Computed values

compound, system, functional, mean length of the In–F bonds [Å], mean bond length ⟨In–OH⟩ [Å], mean indium–oxygen distance for inner-sphere water ligands [Å], number of solute–outer water hydrogen bonds with the solute as donor, number of hydrogen bonds accepted from outer-sphere water molecules
aqueous [InF2(OH)(H2O)3], "octahedral, singlet", B3LYP-D4/C-PCM with 12 explicit outer waters, 2.107, 2.104, 2.249, 7, 6